DFT results

Within r2SCAN+rVV10, an F atom (bonded to B; one of 3 alike) of intact adsorbed BF3 on (101)-oriented α-cristobalite SiO<sub>2</sub> with surface concentrations of 2.4 × 10¹⁴ OSi(CH3)3/cm² and 2.4 × 10¹⁴ OH/cm² (adsorbed at an areal density of 0.61/nm²) (remark: one of several forms of this termination) is found to have an interatomic distance between bonded F and B atoms of 1.35 Å and a height h above the top non-H atom of the adsorbate-free slab of -0.9 Å.